Simulation summary

crystal, space group, system, functional, remark, computed maximum bandgap in the neighbourhood of the Fermi energy [eV], computed energy gap between occupied and unoccupied states [eV]
trigonal Ga2Al4P3As3, "P3m1, no. 156", "Mg(Al) (site 4 of 4), substitution level 1/16", HSE06 hybrid DFT, -, 1.878, 0.000
tetragonal Rb2PtBr2I4, "I4/mmm, no. 139", "S(Br), substitution level 1/8", r2SCAN meta-GGA, doubtful: the cell's symmetry or starting geometry may have kept it from a lower structure, 0.385, 0.000